Simulation summary

Q: What does r2SCAN meta-GGA give for Ta₁₂Ni₁₁B₁₀(20-23) (P-6m2, hexagonal) (treated as non-magnetic)?
A: The surface energy per unit area is 2.5 J/m2.

Task: estimate the r2SCAN+rVV10 result for Fm-3m Ag(111) on P42/nmc HfO2(100), fit 4.
Answer: d_min (film–substrate) 2.43 Å and interface dipole 0.834 eV